LiBe3AlC2H2 [P6_3mc], element: C; DFT-r2SCAN; mean C 1s core-level shift due to screening -0.10 eV